DFT results

## ordered Cu3Ta0.5Nb0.5Se4 (space group F-43m)
hybrid DFT (HSE06) results
calculated band gap E_g: 2.30 eV

## BiAsTeSe2 (space group R3m)
HSE06+D3 results
calculated band gap E_g: 0.38 eV

## RbPO3 (rubidium metaphosphate) (space group Pna21)
HSE06+D3 results
calculated band gap E_g: 6.98 eV

## Hf3InC2 MAX phase
DFT (r2SCAN) results
calculated band gap E_g: 0.00 eV

## Pd2Te (space group Pnma)
r2SCAN+rVV10 results
calculated band gap E_g: 0.00 eV

## KLa2NbO6 (space group C2/m)
G0W0 with spin-orbit coupling results
calculated band gap E_g: 5.73 eV

## Sr3In2P4 (space group Pnnm)
DD-r2SCANH with spin-orbit coupling results
calculated band gap E_g: 1.52 eV

## SrCoRuO5 (space group C2/c)
hybrid DFT (HSE06) results
calculated band gap E_g: 1.60 eV

## ZnInAsTe (space group R3m)
r2SCANh results
calculated band gap E_g: 1.08 eV

## HoWC2 (space group Pnma)
DFT (r2SCAN) results
remark: 4f levels left out
calculated band gap E_g: 0.00 eV

## Ca6GeO8 (space group Fm-3m)
DFT (r2SCAN) results
calculated band gap E_g: 3.24 eV

## chalcopyrite copper aluminum diselenide
HSE06+D3 results
calculated band gap E_g: 2.48 eV
experimental value: band gap 2.71 eV (chalcopyrite)